We ran r2SCAN on HSE06 geometries on the (Ca_Al–Si_Al) defect complex in alpha-Al2O3 [R-3c, no. 167] (charge +2, spin 1, about C1 symmetry, nucleus: O with 3 Al at 1.86 to 1.93 Å and 1 Ca at 2.14 Å, 2.15 Å from the atom with the most spin) and found that its ¹⁷O quadrupolar coupling constant C_Q is -5.18 MHz and its spin-up minus spin-down electron count in the atom's Voronoi cell is 0.365 electrons.

When Nb on Zr's site next to a vacancy of O in monoclinic ZrO2 [P21/c] (charge -2, spin 1/2, on the O site with 4 Zr at a mean 2.21 Å, about C1 symmetry, nucleus: O with 2 Zr at 2.02 to 2.04 Å and 1 Nb at 2.07 Å, 2.07 Å from the atom with the most spin) is calculated with DD-PBE0 on HSE06 geometries (remark: the sign means little, as η is near 1), the ¹⁷O quadrupolar coupling constant C_Q is 0.84 MHz.

We ran r2SCAN on HSE06 geometries on the point defect Co_Ti in anatase (TiO2) (charge +1, spin 1, about Cs symmetry, nucleus: O with 3 Ti at 1.92 to 1.99 Å, 4.22 Å from the atom with the most spin, mean of 2 alike) (remark: a lower, rearranged state exists) and found that its ¹⁷O quadrupolar coupling constant C_Q is -0.97 MHz and its spin-up minus spin-down electron count in the atom's Voronoi cell is 0.029 electrons.

We ran r2SCAN on HSE06 geometries on the (Fe_Ga–Ge_Ga) defect complex in β-Ga2O3 (charge +1, spin 5/2, on the Ga site with 4 O at a mean 1.84 Å and the Ga site with 6 O at a mean 2.00 Å, about C1 symmetry, nucleus: O with 2 Ga at 1.84 Å and 1 Fe at 1.96 Å, 1.96 Å from the atom with the most spin) and found that its ¹⁷O quadrupolar coupling constant C_Q is 5.54 MHz and its spin-up minus spin-down electron count in the atom's Voronoi cell is 0.126 electrons.

When the (Ga_Ge–Si_Ge) defect complex in rutile GeO2 (charge +1, spin 1, about Cs symmetry, nucleus: O with 1 Si at 1.85 Å, 1 Ge at 2.07 Å and 1 Ga at 2.10 Å, 3.09 Å from the atom with the most spin) is calculated with r2SCAN on HSE06 geometries, the ¹⁷O quadrupolar coupling constant C_Q is -7.12 MHz and the spin-up minus spin-down electron count in the atom's Voronoi cell is 0.620 electrons.

When N on O's site next to P on Si's site in HfSiO4 [I41/amd] (charge +1, spin 1/2, about Cs symmetry, nucleus: O with 1 Si at 1.63 Å and 2 Hf at 2.11 to 2.31 Å, 2.8 Å from the atom with the most spin, mean of 2 alike) is calculated with HSE (remark: the sign means little, as η is near 1), the ¹⁷O quadrupolar coupling constant C_Q is -2.81 MHz and the nuclear quadrupole coupling asymmetry η is 0.99.

We ran r2SCAN on HSE06 geometries on the (O_N–O_N) defect complex in AlN (charge +1, spin 1/2, about Cs symmetry, nucleus: O with 4 Al at 1.87 to 2.00 Å, part of the defect, 2.0 Å from the atom with the most spin, mean of 2 alike) (remark: this charge is never the stable one) and found that its ¹⁷O quadrupolar coupling constant C_Q is -0.60 MHz and its spin-up minus spin-down electron count in the atom's Voronoi cell is 0.094 electrons.

When N on O's site next to N on O's site in HfZrO4 [Pc] (polar orthorhombic phase, Hf and Zr in alternate (001) planes, charge -1, spin 1/2, on the O site with 2 Hf and 1 Zr at a mean 2.11 Å and the O site with 2 Hf and 2 Zr at a mean 2.19 Å, about C1 symmetry, nucleus: O with 2 Zr at 2.02 to 2.22 Å and 1 Hf at 2.11 Å, 2.86 Å from the atom with the most spin) is calculated with r2SCAN on HSE06 geometries (remark: this charge is never the stable one; the sign means little, as η is near 1), the ¹⁷O quadrupolar coupling constant C_Q is 1.54 MHz.

When the point defect La_Zr in zircon (ZrSiO4) (charge 0, spin 1/2, about C1 symmetry, nucleus: O with 1 Si at 1.64 Å and 2 Zr at 2.14 to 2.28 Å, 2.72 Å from the atom with the most spin) is calculated with r2SCAN on HSE06 geometries (remark: the defect's images may have set the spin's place), the ¹⁷O quadrupolar coupling constant C_Q is 2.97 MHz and the spin-up minus spin-down electron count in the atom's Voronoi cell is 0.013 electrons.

We ran r2SCAN on HSE06 geometries on the (Lu_Hf–Cu_i) defect complex in monoclinic HfO2 [P21/c, no. 14] (charge +1, spin 1/2, about C1 symmetry, nucleus: O with 1 Cu at 1.91 Å, 2 Hf at 2.11 to 2.18 Å and 1 Lu at 2.25 Å, 1.91 Å from the atom with the most spin) and found that its ¹⁷O quadrupolar coupling constant C_Q is -3.94 MHz and its spin-up minus spin-down electron count in the atom's Voronoi cell is 0.105 electrons.

We ran DD-PBE0 on HSE06 geometries on the (N_O–V_La) defect complex in A-La2O3 (charge -3, spin 1/2, on the O site with 6 La at a mean 2.73 Å, about C1 symmetry, nucleus: O with 3 La at 2.28 to 2.31 Å, 3.44 Å from the atom with the most spin, mean of 2 alike) (remark: the sign means little, as η is near 1) and found that its ¹⁷O quadrupolar coupling constant C_Q is 0.98 MHz.

When the point defect Ir_Zn in ZnO (charge 0, spin 3/2, about C3v symmetry, nucleus: O with 4 Zn at 1.96 to 1.98 Å, 4.94 Å from the atom with the most spin, mean of 3 alike) is calculated with r2SCAN on HSE06 geometries, the ¹⁷O quadrupolar coupling constant C_Q is 0.32 MHz and the spin-up minus spin-down electron count in the atom's Voronoi cell is 0.003 electrons.